Compound & Symmetry & Case & Method & Remark & Result \\
\hline
the gas-phase dissociative electron attachment e⁻ + SnMeCl2 → SnMeCl⁻ + Cl & - & - & PBE0-D3(BJ)//ωB97X-D3(BJ) & not checked against measurements & thermodynamic threshold energy at 0 K 1.38 eV \\
H interstitial near the amorphous Al2O3/amorphous In3GaZn2O8 interface & - & 0.5 Å into the amorphous Al2O3 from interface 2, bonded to 1 O at charge +1, bonded to 1 In + 1 Zn at charge -1, Fermi level at the VBM of amorphous In3GaZn2O8, against H2 molecules & HSE06 & one site in one model; not checked against measurements & formation energy, charge state 0 2.76 eV; formation energy, charge state -1 3.89 eV \\
amorphous-phase Si2N2O & - & reaction Si-O + HBr → Si-Br + H-O of one molecule with one Si-O bond, at one 1.6 Å bond picked as typical, with the attacked Si bonded to 3 O and 1 N, and the leaving O to 2 Si at an angle of 145° to the bond & r2SCAN+rVV10 & barely checked against measurements; a learned potential made the glass; other bonds change too; probably about 0.2 eV too low, to judge by coupled cluster on molecules; the attacked bond doesn't fully break & TS energy (relative to the isolated molecule and bare glass) 3.86 eV; activation energy E_a from the lowest-energy pre-reaction state at the bond 1.00 eV \\
OH adsorbed on hydroxylated bixbyite In2O3(111), with 3.4 bridging OH per nm² & - & coverage 0.56 per nm², intact & r2SCAN+rVV10 & a bond of the surface opens & shortest bond length between an O atom of the adsorbate and an In atom of the surface 2.21 Å; shortest H-bond length, O-H···O, measured from the adsorbate's H to the acceptor O 2.07 Å; largest change in O–H bond distance upon adsorption -0.007 Å \\
non-crystalline In–Ga–Zn oxide with [In]:[Ga]:[Zn] = 1:1:2 & - & Zn atom (neighbours O at 1.88, 1.93 and 2.26 Å; H at 1.67 and 1.69 Å; nearest metal Ga at 2.78 Å; 1.67 Å from the defect) at an O vacancy holding two H (charge +1; as two H on metals; the missing O was bonded to 1 In and 3 Zn; nearest metals Zn at 1.8 Å, Zn at 2.1 Å, In at 2.1 Å, Zn at 2.6 Å and Zn at 3.5 Å) & LAK on r2SCAN geometries & a learned potential made the glass; the isotropic part lacks core polarization; this form is never the stable one in HSE06 & isotropic value of the ⁶⁷Zn hyperfine A tensor -58.0 MHz; ⁶⁷Zn hyperfine tensor eigenvalue closest to zero -44.3 MHz; ⁶⁷Zn HFC tensor principal value of intermediate magnitude -51.1 MHz; principal ⁶⁷Zn hyperfine coupling constant of largest magnitude -78.6 MHz \\
non-crystalline In–Ga–Zn oxide with [In]:[Ga]:[Zn] = 1:3:6 & - & Zn atom (bonded to 4 O; 3.54 Å from the defect) at an O vacancy (charge 0; the missing O was bonded to 2 Ga and 1 Zn; nearest metals Ga at 1.3 Å, Ga at 1.3 Å, Zn at 3.0 Å, Zn at 3.0 Å and Zn at 3.5 Å) & HSE06 on r2SCAN geometries & such values missed their lab check; a learned potential made the glass; includes a lasting rearrangement of the glass & ⁶⁷Zn C_Q 36.3 MHz \\
Cr(acac)3 adsorbed on hydroxylated α-Al2O3(0001), with 15.3 bridging OH per nm² & - & coverage 0.73 per nm², intact & HSE06-D3//r2SCAN+rVV10 & not checked against measurements & adsorption energy (negative if bound) -1.12 eV \\
intermetallic LuPtAl & Pnma & r2SCAN structure, axes b < a < c & PBEsol + Boltzmann transport with a constant mean free path & not checked against measurements & transverse orbital magnetoresistance Δρ/ρ at Bλ = 100 T nm (averaged over three axes) 1.8 %; transverse orbital magnetoresistance Δρ/ρ at Bλ = 1000 T nm (averaged over three axes) 42 %; orbital contribution to the longitudinal magnetoresistance at Bλ = 100 T nm, averaged over x, y and z 0.65 %; orbital contribution to the longitudinal magnetoresistance at Bλ = 1000 T nm, averaged over x, y and z 11 % \\
fluorine impurity at the CSL Σ5 (210)[001] symmetric tilt boundary in fcc copper & - & one solute atom per 0.86 nm² & GGA-PBEsol & the same calculation in r2SCAN missed its lab check & solute binding energy at the most stable site relative to a substitutional site in bulk Cu, negative if bound -1.06 eV \\
the gas-phase dissociative electron attachment e⁻ + Ta(OH)3 → Ta(OH)2⁻ + OH & - & - & r2SCAN-D4//ωB97X-D3(BJ) & not checked against measurements & thermodynamic threshold energy at 0 K 4.86 eV \\
amorphous SiO2 with 4.1 OH groups per square nanometer & - & reaction O-H* + O-AlCl2* → (O)2AlCl* + HCl (later ligand exchange; following O-H* + AlCl3 → O-AlCl2* + HCl; the grafted Al is bonded to one O and one OH of the surface), 1.45 nm² cell & r2SCAN+rVV10 & this method missed its lab check on barriers; one patch of a glass that a learned potential made; other bonds change too & reverse reaction barrier relative to the adsorbed product state 0.39 eV; overall kinetic barrier for reaction and desorption (largest cumulative climb between any state and a later one) 1.88 eV \\
intermetallic Al5Mo & R-3c & random substitution of molybdenum by aluminum, 6.2 per 100 lattice sites, or 38% of the Mo sites & LDA on PBEsol geometries & - & electronic density of states at the Fermi energy, N(E_F) 0.39 states/(eV atom) \\
clean (110) surface of molybdenum & - & C atom (bonded to 2 F and C, and to 2 Mo of the surface) of intact adsorbed hexafluorobutadiene, coverage 0.89 per nm² & RPBE ΔSCF on r2SCAN+rVV10 geometries & its lab check passed, but had no case like this; at best metastable, as a reacted form is lower & BE(C 1s) relative to the Fermi edge with single-line experimental calibration 287.72 eV \\
reactant-side complex (SiCl3(CH2CH2CH3) + HOSiH2OSiH2OH → SiCl2(CH2CH2CH3)(OSiH2OSiH2OH) + HCl, gas phase) & - & singlet; second reactant: a molecular model of a pair of neighbouring silanols; surface modeled: silica & ωB97X-D3(BJ) & - & S − S(separated reactants) at 298 K and 1 bar -175.1 J/(mol K); q_Hirshfeld (first reactant fragment) 0.07 e \\
amorphous InGaZnO4 (cooled at 270 K/ps) & - & O atom (bonded to 2 In, 1 Ga and 1 Zn at 1.88 to 2.36 Å), defect-free, quenched sample 7 & LAK on r2SCAN geometries & such values missed their lab check; a learned potential made the glass & ¹⁷O quadrupolar coupling constant C_Q 2.48 MHz \\
elemental silicon & - & substitutional Ag impurity (Ag_Si), charge 0, spin 1/2, about Cs symmetry, nucleus: Si with 4 Si at 2.35 to 2.36 Å, 6.71 Å from the atom with the most spin, mean of 2 alike & r2SCAN on HSE06 geometries & not the lowest state that a search found; not HSE06's ground state; may be spin-contaminated; sensitive to the k-mesh & ∫(ρ↑ − ρ↓) dV over the atom's Voronoi cell 0.031 electrons \\
bare tungsten(110) & - & reaction OctSH → C8H17S* + H* (by C-H scission; OctSH = 1-octanethiol), 1.48 nm² cell, gas at 10 Pa & transition-state theory on r2SCAN+rVV10 & this method missed its lab check on sticking probabilities; crowded by its periodic images; with estimated vibrations & log10 of net reaction events per site per second at 150 °C, disregarding competing reactions 3.5; log10 of net reaction events per site per second at 250 °C, disregarding competing reactions 4.2; log10 of net reaction events per site per second at 350 °C, disregarding competing reactions 4.2; log10 of net reaction events per site per second at 450 °C, disregarding competing reactions 4.2 \\
rutile TiO2 & - & (101) film at +2% biaxial strain, space group P1, the ideal rutile cell's axes & PBEsol on r2SCAN+rVV10 geometries & not checked against measurements; its symmetry isn't settled & site-averaged aa component of the Ti Born effective charge tensor 5.84 e; mean titanium dynamical effective charge along the b axis 5.91 e; average Born effective charge of Ti along the c axis 7.57 e; site-averaged aa component of the O Born effective charge tensor -2.92 e; mean oxygen dynamical effective charge along the b axis -2.96 e; average Born effective charge of O along the c axis -3.79 e \\
ferroelectric lithium metatantalate & R3c & Ti incorporated on the Li sublattice (Ti_Li) & HSE06 & this method missed its lab check on levels & emission FWHM at 300 K for hole capture in charge state +2 0.74 eV \\
gallium zinc oxide (amorphous, 1 Ga per 2 Zn) & - & O atom (bonded to 1 Ga and 2 Zn at 1.81 to 1.95 Å) (the lower in coupling of 2 such), defect-free, quenched sample 1 & r²SCAN & such values missed their lab check; a learned potential made the glass; the sign means little, as η is near 1 & ¹⁷O quadrupolar coupling constant C_Q 4.07 MHz; electric field gradient asymmetry parameter 0.93 \\
interstitial H at the tetragonal MoSi2(110)/N-terminated TiN(111) interface & - & most stable site, one solute atom per 0.71 nm², matched at 4:9 surface cells, rotated by 0.1°, TiN strained by 0.9% and 0.6% & r²SCAN & an idealized interface, with no sites tried inside the TiN & minimum H-N distance from the solute 1.02 Å; net Bader charge of the H solute 0.40 e; V_Vor(H solute) 13.0 Å³ \\
baddeleyite-type hafnium dioxide & - & F–In complex (F_O–In_Hf), charge 0, on the O site with 3 Hf at 2.04 to 2.14 Å, atom: In with 6 O at 2.10 to 2.33 Å and 1 F at 2.37 Å, part of the defect & PBEsol ΔSCF on r2SCAN geometries & such values missed their lab check, which had only other elements & In 3d XPS chemical shift vs. In on the Hf site (q = -1) 0.43 eV \\
gas-phase dissociation SiH3(OiPr) → SiH2(OiPr) + H & - & - & r2SCAN-D4//ωB97X-D3(BJ) & not checked against measurements & bond cleavage energy at 0 K 3.70 eV \\
H interstitial near the nitrided SiO2/4H-SiC interface on the polar (0001) and (000-1) faces & - & 1.9 Å into the amorphous SiO2 from interface 1, the Si face, (0001), of 4H-SiC against nitrided SiO2, bonded to 1 N at charge +1, bonded to 1 Si at charge -1 & HSE06 & one site in one model; a metastable level; this method missed its lab check & vertical charge transition level (charge 0 to -1) above the valence-band maximum of 4H-SiC 2.23 eV; structural relaxation energy after vertical charging, q = 0 to q = -1 1.45 eV; vertical charge transition level (charge -1 to 0) above the valence-band maximum of 4H-SiC 0.05 eV; structural relaxation energy after vertical charging, q = -1 to q = 0 0.74 eV; ΔQ between the relaxed geometries of charge states 0 and -1 2.1 amu^½ Å \\